| Compound | Space group | Method | Result |
|---|---|---|---|
| BaCuO3Y | Cmcm, #63 | r²SCAN shifted to the HSE06 gap | RI (long-wavelength limit) 2.00; ε_inf 4.00; real part of the complex refractive index at 589 nm 2.05; zero-frequency electronic birefringence Δn(0) 0.084; optical anisotropy Δn (589 nm) 0.103; Abbe number 26 |
| Ca2O6ScV | P21/c, #14 | DFT (r2SCAN) | dNN(V–O) 1.87 Å; dNN(Sc–O) 2.08 Å; dNN(Ca–O) 2.34 Å |
| SrCa2YS4 | P2/m | DFT (r2SCAN) | unscreened Drude plasma frequency ħω_p 3.44 eV; smallest eigenvalue of the unscreened plasma frequency tensor 3.24 eV; lowest plasmon energy ħω_pl 1.63 eV; width of the transparency window above the plasmon 2.37 eV; solar absorptance of an opaque sample 67 %; T_vis of a 10 nm film 94 % |
| NpO5Pu | C2/c, #15 | r²SCAN+U | volume 16.1 Å³/atom |